Calculated properties

crystal & case & functional & average nearest-neighbor distance [Å] & vertical height h between the lowest and highest atoms [Å] & minimum distance d$_{min}$ from a substitution site to any atom in the rest of the slab [Å] \\
\hline
Sn3H & sheet, with Cl for the outermost H & GGA-PBE & 2.612 & 13.26 & 2.360 \\